First-principles data

Neutral H(i) in In4GaP2As3 (Cm) (30-atom cell, from the pure elements) was studied in PET-OMat-S+D3(BJ) (machine-learned potential), where its formation energy equals 0.94 eV.